Calculated properties

Q: What does rev-vdW-DF2 give for the band of the Hf-Cl stretch of Cl bonded to Hf (the lower in wavenumber of 2 such; 2 modes per cell) at the reacting site after the step HfCl4 → HfCl3* + Cl* on bare GaAs(110) (1.4 nm² cell) (remark: not checked against measurements; the product may have lower forms)?
A: The out-of-plane IR intensity per cell is 0.4 km/mol.

Q: What does ωB97X-D3(BJ) give for the gas-phase oxidative addition IrCp(CO) + Si2H6 → Ir(SiH3)2Cp(CO)?
A: The first reactant's Hirshfeld charge on iridium is 0.03 e, the Si-Si bond length (reacting bond, second reactant) is 2.33 Å, the MBO(Si–Si) for the reacting bond in the second reactant is 0.95 and the reaction-site Si charge in the second reactant from Hirshfeld population analysis is 0.2 e.

Task: estimate the G₀W₀@r2SCAN + r2SCAN relaxation energies result for the nickel interstitial in 4H-SiC (space group P63mc) (remark: a lower state may be missing; less sure for a partly filled d or f shell; the host's gap may be too narrow; not converged with the cell's size; not checked against measurements).
Answer: donor level (0/+1) above E_v 0.65 eV

Task: estimate the ωB97M-V//ωB97X-D3(BJ) result for the gas-phase electron-impact dissociative ionization SiH2Cl + e⁻ → Cl⁺ + SiH2 + 2e⁻ (remark: not checked against measurements).
Answer: thermochemical reaction threshold ΔE(0 K) 16.59 eV

Q: What does rev-vdW-DF2//r2SCAN+rVV10 give for the reaction Mo(CO)5* + H2 → Mo(CO)4(H2)* + CO on Cu2O(100) with 5.6 bridging OH per nm² (a model of copper's native oxide), carrying the product of Mo(CO)6 → Mo(CO)5* + CO (1.43 nm² cell) (remark: not checked against measurements)?
A: The ΔE, separated reactants → adsorbed products is 0.90 eV, the overall energy change of reaction from isolated reactants to isolated products is 1.16 eV and the energy required to desorb the gaseous product is 0.25 eV.

Task: estimate the ωB97X-D3(BJ) result for the homogeneous gas-phase protolytic reaction between SiF4 and HCl producing SiClF3 and HF.
Answer: length of the newly formed Si–Cl bond in the first product 2.00 Å, Si–Cl Mayer bond order in the first product (new bond) 1.28, Hirshfeld charge q(Si) in the first product 0.59 e, newly formed H–F bond distance in product 2 0.93 Å and Mayer bond order of the new H-F bond in the second product 0.97

Task: estimate the rev-vdW-DF2 result for the surface reaction Ta(CH3)3_ads → Ta(CH3)2_ads + CH3_ads on Al3Ta(110), Al termination (remark: the saddle has no imaginary mode on a rigid slab).
Answer: stretched Ta-C bond length in the TS geometry (bond breaking) 4.11 Å, net QTAIM charge on the adsorbate in the transition state -1.15 e and ZPE correction to E_a,fwd -0.05 eV

Task: estimate the r2SCAN+rVV10 result for Si/W(110) (single adatom).
Answer: d_TS(ad–W), shortest, lowest-barrier hop 2.43 Å, transition-state height above the clean surface's topmost atom, for the lowest-barrier hop 1.95 Å, Bader charge at the transition state for the most favourable hop -0.18 e and abs(m_s) of the adatom from Hirshfeld partitioning, saddle point of the lowest-barrier hop 0.00 μB

Task: estimate the DFT-r2SCAN result for GaN (space group P63mc) (wurtzite structure, in shear on (0001) along [1-100], other stresses relaxed).
Answer: normal strain ε_n across the shear plane at γ = 21% 0.5 %, normal strain ε_n across the shear plane at γ = 24.5% 0.7 %, normal strain ε_n across the shear plane at γ = 28% 0.8 %, normal strain ε_n across the shear plane at γ = 31.5% 0.8 %, normal strain ε_n across the shear plane at γ = 33.3% 0.8 % and normal strain ε_n across the shear plane at γ = 35% 0.9 %

Task: estimate the DFT-r2SCAN result for interstitial O in monoclinic HfO2 (space group P21/c) (net spin 0 μB at charge 0 and 1 μB at charge -1) (remark: a lower electronic state was found; one charge is never the lowest (negative U); one vibration describes it poorly; such values missed their lab check).
Answer: Huang–Rhys factor in charge state 0, starting from the geometry of charge state -1 62, effective phonon energy ħΩ in charge state 0, along the 0/-1 configuration coordinate 33 meV and effective phonon energy ħΩ in charge state -1, along the 0/-1 configuration coordinate 25 meV

Q: What does r2SCAN+rVV10 give for the etch step CCl4(g) → CCl3 (on 2 Ru) + Cl (on 3 Ru), where the CCl3 is held only through its Cl, with no bond from its C to the surface (CCl4 breaking its C-Cl bond) on pristine Ru(0001) surface (lateral cell area of 1.01 nm²) (remark: not checked against measurements)?
A: The adsorption energy E_ads prior to reaction, with negative values for exothermic adsorption is -1.63 eV.

Q: What does transition-state theory on HSE06-D3(BJ)//r2SCAN+rVV10 give for the reaction [C4H9O3P]H* + Ru(EtCp)2 → [C4H9O3P]Ru(EtCp)* + EtCpH (Ru(EtCp)2 = bis(ethylcyclopentadienyl)ruthenium) at a full inhibitor layer of butylphosphonic acid (bound by BuPO3H2 + H* → PC4H10O3* + H2; 5.1 per nm²), less one molecule per cell, on H-terminated Si(100)-(2×1), one H per surface dimer atom (A = 1.18 nm², P = 10 Pa) (remark: not checked against measurements; with estimated vibrations)?
A: The activation energy from the local Arrhenius slope for gaseous product desorption at 250 °C is 0.80 eV and the common logarithm of k_des in s⁻¹ for the volatile product at 250 °C is 10.0.

Q: What does ωB97M-V//PBE0-D3(BJ) give for the gas-phase reaction SnH3Et → SnH2Et + H?
A: The bond dissociation enthalpy (BDE) at 298 K is 317.2 kJ mol⁻¹, the reaction free energy at 298 K and 1 bar is 282 kJ mol⁻¹, the reaction free energy at 500 K and 1 bar is 258 kJ mol⁻¹ and the reaction free energy at 700 K and 1 bar is 233 kJ mol⁻¹.

Q: What does DFT (LDA) give for KTaO3 perovskite (+1% biaxial strain in the (001) film plane, Amm2 symmetry, axes of the pseudocubic cell with a ≤ b) (remark: not checked against measurements; the cell is polar, so this may be a frozen ferroelectric's response; the soft mode is very sensitive to the pseudopotentials)?
A: The formal-charge ionic polarization is 7.6 μC/cm².

Task: estimate the HSE06-D3//r2SCAN+rVV10 result for TiCl4 adsorbed on hydroxylated anatase TiO2(001), with 4.7 terminal OH per nm² (coverage 0.78 per nm², intact) (remark: not checked against measurements; the real surface's reconstruction is left out; a bond of the surface opens).
Answer: E_ad (negative values indicate attraction to the surface) -1.72 eV

Task: estimate the DFT-r2SCAN result for an O atom (bonded to 1 In, 1 Ga and 1 Zn; 3.07 Å from the defect) at an O vacancy (charge 0; the missing O was bonded to 2 In and 2 Zn; nearest metals Zn at 1.6 Å, Zn at 1.7 Å, In at 1.9 Å, In at 2.6 Å and Ga at 3.4 Å) in In-Ga-Zn oxide (amorphous, 2:1:2 metal atomic ratio) (remark: such values missed their lab check; a learned potential made the glass).
Answer: ¹⁷O C_Q 5.06 MHz and η (EFG) 0.49

Q: What does PBEsol + harmonic transition-state theory on rescaled r2SCAN geometries and vibrations give for N migration by the interstitial mechanism in NiSi (space group Pnma) (in the fastest direction, along [100], under 1 bar each of NH3 and H2, as if the solution stayed dilute and no compound formed) (remark: not checked against measurements; one hop wasn't confirmed by a DFT saddle, so a barrier may be higher; reaching this path from the most stable site may cost more)?
A: The log10 permeability in atoms/(m·s) at 100 °C is -23.7, the log10 permeability in atoms/(m·s) at 400 °C is -2.9 and the log10 permeability in atoms/(m·s) at 800 °C is 6.9.

Q: What does B2GP-PLYP-D3(BJ)//ωB97X-D3(BJ) give for the gas-phase dissociative ionization e⁻ + SeCl(OEt) → Se(OEt) + Cl⁺ + 2 e⁻ (remark: not checked against measurements)?
A: The thermochemical reaction threshold ΔE(0 K) is 15.46 eV.

Task: estimate the LAK ΔSCF on r2SCAN geometries result for a W atom (bonded to 1 O at 2.18 Å and 8 W at 2.66 to 3.21 Å; in the electrode's outer plane) in a stack of amorphous HfO2 between W(110) electrodes (remark: atoms' shifts narrowly missed their lab check; one small model of the interface; the stack has a lower, rebuilt form).
Answer: XPS binding energy of W 4f7/2 with respect to the Fermi level, calibrated to a single experimental line 31.37 eV and shift in W 4f binding energy from its average over the electrode's interior tungsten atoms 0.21 eV

Task: estimate the HSE06 on r2SCAN geometries result for an O atom (bonded to 2 In, 1 Ga and 1 Zn; 3.12 Å from the defect) at an O vacancy holding two H (charge +2; as one H on metal and a hydroxyl; the missing O was bonded to 1 Ga and 3 Zn; nearest metals Zn at 1.8 Å, Zn at 1.9 Å, Zn at 2.7 Å, Ga at 3.1 Å and In at 3.4 Å) in amorphous-phase InGaZnO4 (remark: such values missed their lab check; a learned potential made the glass).
Answer: ¹⁷O C_Q -3.06 MHz

Task: estimate the B3LYP-D4/C-PCM with no outer waters result for aqueous [Mn(NH3)3(H2O)3]²⁺ (octahedral, sextet).
Answer: length of the O–H bond to the most positive H atom 0.971 Å, ZPVE 481.8 kJ mol⁻¹ and Mn coordination number 6

Q: What does PBE0-D3(BJ)//ωB97X-D3(BJ) give for the gas-phase dissociative electron attachment e⁻ + Ti(iPr)Cl3 → TiCl3⁻ + iPr (remark: not checked against measurements)?
A: The thermochemical reaction threshold ΔE(0 K) is -0.11 eV.

Q: What does HSE06 ΔSCF on r2SCAN geometries give for a Zn atom (with a share of the trapped electrons; neighbours O at 1.97, 2.02 and 2.22 Å; nearest metal Ga at 2.44 Å; 2.02 Å from the defect) at an O vacancy holding one H (charge -1; as H on metal; the missing O was bonded to 3 Ga; nearest metals Ga at 1.4 Å, Zn at 2.0 Å, Ga at 2.3 Å, Zn at 3.0 Å and Ga at 3.2 Å) in In-Ga-Zn oxide (amorphous, 1:2:1 metal atomic ratio) (remark: not checked against measurements; a learned potential made the glass; metals trap two of the electrons, and in HSE06 such forms are almost never as stable as charge +1; without the cell's charged background, about 0.2 eV higher per unit of positive charge)?
A: The core-electron binding energy shift ΔCEBE of Zn 2p from the Zn mean in the defect-free film is 0.05 eV.

Task: estimate the r2SCAN+rVV10//rev-vdW-DF2 result for the decomposition of adsorbed Si(CH3)3(OC(CH3)(CHC(CH3)(O))) to adsorbed Si(CH3)2(OC(CH3)(CHC(CH3)(O))) and adsorbed CH3 on Mo(110) (remark: the same calculation in rev-vdW-DF2 missed its lab check; it probably has a faster way to split; only an estimate, as no saddle converged).
Answer: E_a from the adsorbed reactant 0.32 eV and TS energy vs. gas-phase reactant -3.44 eV

Q: What does rev-vdW-DF2 give for N(CH3)2 surface species on a NbSi2(10-12) slab with silicon termination?
A: The shortest N–Si bond length between adsorbate and surface is 1.83 Å, the shortest N–Nb bond length between adsorbate and surface is 2.37 Å, the d_C–H of the adsorbed species is 1.10 Å and the d_max(C-N) within the adsorbate is 1.49 Å.

Q: What does r2SCAN+rVV10 give for the reaction Al-O + H2 → Al-H + H-O of one molecule with one Al-O bond in vitreous Al2O3 (final state of the reaction at one typical site: 1.79 Å bond, attacked Al with 5 O neighbors, leaving O with 3 Al neighbors, angles to the bond 121° and 129°) (remark: a learned potential made the glass; other bonds change too; the attacked bond doesn't fully break)?
A: The Al–O distance (attacked atom to leaving atom) is 1.89 Å, the Al···H separation of the attacked centre and the guest molecule's attacking atom is 1.85 Å, the r(attacking H···transferred H) is 3.05 Å and the distance d(O–H) between the leaving and transferred atoms is 0.97 Å.

Q: What does ωB97M-V//ωB97X-D3(BJ) give for the gas-phase dipolar dissociation e⁻ + W(C6H6)2 → W(C6H6)⁻ + C6H6⁺ + e⁻ (remark: not checked against measurements; a ground state's spin is unsure)?
A: The thermochemical reaction threshold ΔE(0 K) is 12.37 eV.

Task: estimate the ωB97M-V//ωB97X-D3(BJ) result for the gas-phase dissociative electron attachment e⁻ + Ti(NHMe)4 → Ti(NHMe)3⁻ + NHMe (remark: not checked against measurements; a ground state's spin is unsure).
Answer: thermochemical reaction threshold ΔE(0 K) 3.50 eV

Q: What does r2SCAN+rVV10 give for the reaction Ge-O + H2 → Ge-H + H-O of one molecule with one Ge-O bond in vitreous GeO2 (one 1.77 Å bond screened for low saddle-point and product energies, nearest neighbours 4 O for the attacked Ge and 2 Ge for the leaving O, whose bond angle is 114°) (remark: not checked against measurements; a learned potential made the glass)?
A: The energy of the molecular precursor state relative to the gas-phase molecule plus the empty glass is 0.17 eV.

Q: What does rev-vdW-DF2 give for the sublimation 1/2 In2(OtBu)6(s) → InC12H27O3(g) (molecular crystal, space group P-1, 1 formula unit per primitive cell, an ordered model of a disordered crystal) (remark: this method missed its lab check on differences between like compounds; this functional's sublimation energies depend on the pseudopotentials)?
A: The magnitude of the static lattice energy (vibrations neglected) is 174.6 kJ mol⁻¹ and the molar sublimation enthalpy Δ_subH_m(298 K) is 169.7 kJ mol⁻¹.

Task: estimate the r2SCAN molecular dynamics result for a recoiling Ge atom in SiGe (space group F-43m) (bonded to 4 Si, 144-atom cell at 0 K, kicked about 3° off [100], 52° from pointing at a bonded neighbour, on a line that passes 1.8 Å from the Si atom 4.2 Å ahead, one trajectory after a recoil of 17.2 eV).
Answer: t(E_pot,max) 135.4 fs, recoil atom displacement at peak potential energy 3.94 Å, minimum Ge–Ge distance reached in the cell 2.09 Å, minimum Ge–Si distance reached in the cell 2.05 Å and minimum Si–Si distance reached in the cell 2.14 Å

Task: estimate the harmonic transition-state theory on r2SCAN+rVV10//rev-vdW-DF2 result for the surface reaction N2H4* → NH2NH* + H* on the (111) face of iridium at an initial methylcyclopentadienyl (MeCp) coverage of 1.9 nm⁻² (simulation cell of 1.61 nm² in the surface plane) (remark: the same calculation in rev-vdW-DF2 missed its lab check on clean surfaces' barriers).
Answer: log10 k_f(200 °C) in s⁻¹ 5.7, log10 k_f(300 °C) in s⁻¹ 6.8, log10 k_f(400 °C) in s⁻¹ 7.5 and log10 k_b (s⁻¹ per site, unit coverages) at 300 °C 4.1